Computed values

Cs<sub>2</sub>AuI (P4/mmm) by PBEsol (remark: doubtful) -> CBM effective mass 0.41 mₑ
Al<sub>3</sub>PAsSb (C222) by HSE06 -> CBM effective mass 0.24 mₑ
Ag2HfWO6 (R-3) by r²SCAN+D3(BJ) -> CBM effective mass 0.52 mₑ
Ba2La2O2Se3 (C2/m) by r²SCAN+D3(BJ)-ATM -> CBM effective mass 0.67 mₑ
CuAl3Sb2Te2 (P-4m2) by SOGGA (remark: doubtful) -> CBM effective mass 0.12 mₑ
Al<sub>3</sub>GaS<sub>3</sub>Se<sub>3</sub> (R3) by PBEsol -> CBM effective mass 0.13 mₑ
CdPb<sub>4</sub>SSe<sub>4</sub> (I-4m2) by r2SCAN -> CBM effective mass 0.78 mₑ
half-Heusler TiIrSb by HSE06 -> CBM effective mass 0.63 mₑ
Pb<sub>2</sub>ZnSn<sub>3</sub>Se<sub>6</sub> (C2/m) by PBEsol (remark: doubtful) -> CBM effective mass 0.14 mₑ
BaSr<sub>3</sub>Bi<sub>2</sub>O (Immm) by HSE12+SOC -> CBM effective mass 0.22 mₑ
HfZrS<sub>3</sub>Se (Cm) by r²SCAN+D3(BJ) (remark: doubtful) -> CBM effective mass 0.64 mₑ
LiYPtSi (F-43m) by r²SCAN-L -> CBM effective mass 0.47 mₑ
Mg<sub>2</sub>Hg<sub>4</sub>Te<sub>3</sub>Se<sub>3</sub> (P1) by LAK -> CBM effective mass 0.07 mₑ
ZrSn<sub>3</sub>S<sub>4</sub>Se<sub>4</sub> (P3m1) by HSE06+D3(BJ) -> CBM effective mass 0.45 mₑ
CuAl<sub>4</sub>InO<sub>8</sub> (R3m) by LDA -> CBM effective mass 0.38 mₑ
RbMgBiCl<sub>6</sub> (P312) by PBEsol -> CBM effective mass 1.21 mₑ
NaKS (P4/nmm) by r2SCAN -> CBM effective mass 0.32 mₑ
Rb2Li2SeTe (P4mm) by MS-PBEl -> CBM effective mass 0.29 mₑ
B<sub>2</sub>CS (I-42d) by r2SCAN -> CBM effective mass 0.35 mₑ
B<sub>3</sub>N<sub>2</sub>P (I-4m2) by LDA -> CBM effective mass 0.42 mₑ
RbKCa<sub>2</sub>P<sub>2</sub> (P4mm) by rSCAN -> CBM effective mass 0.31 mₑ
TlInSeBr<sub>6</sub> (I-4) by PBEsol -> CBM effective mass 0.46 mₑ
MgZn<sub>4</sub>Te<sub>4</sub>Se (I-4) by HLE16 -> CBM effective mass 0.19 mₑ
MgHg<sub>3</sub>S<sub>3</sub>Te (Pmn2<sub>1</sub>) by HSEsol -> CBM effective mass 0.11 mₑ
ordered Hf<sub>0.25</sub>Zr<sub>0.75</sub>O<sub>2</sub> (C222) by r²SCAN+D3(BJ)-ATM -> CBM effective mass 0.65 mₑ
In2Al3P2Sb3 (R3m) by r2SCAN (remark: doubtful: the gap is so narrow that the bands may be inverted) -> CBM effective mass 0.14 mₑ
BaSrY<sub>4</sub>O<sub>8</sub> (F-43m) by r2SCAN -> CBM effective mass 0.47 mₑ
Na2ThSb2 (P-3m1) by PBEsol -> CBM effective mass 0.49 mₑ
Ga<sub>2</sub>AlB<sub>2</sub>N<sub>5</sub> (Cm) by PBEsol -> CBM effective mass 0.40 mₑ
Tl<sub>3</sub>In<sub>2</sub>Cl<sub>2</sub>Br<sub>3</sub> (Cm) by PBEsol (remark: doubtful) -> CBM effective mass 0.28 mₑ
YZnAsO (R-3m) by PBEsol -> CBM effective mass 0.34 mₑ
IrSiS (P2<sub>1</sub>/c) by PBEsol -> CBM effective mass 0.55 mₑ